DFT results

According to HSEsol, CoSn4 (110) in Ccce (thickness t = 5.4 Å) (remark: doubtful: it includes the strain energy of another functional's geometry) has a surface energy of 0.62 J/m2.
At the r²SCAN+D3(BJ)-ATM level, the (010) surface of Ca2PtAu in Amm2 (3.9 Å film) shows a surface energy of 0.98 J/m2.
At the HISS level, the (101) surface of Ba5Ag in P4/mmm (8.1 Å film) (remark: doubtful: it includes the strain energy of another functional's geometry) shows a surface energy of 0.38 J/m2.
At the BEEF-vdW level, Fe2PtNi (100) in I4/mmm (thickness t = 3.6 Å) (remark: doubtful: it includes the strain energy of another functional's geometry) shows a surface energy of 2.12 J/m2.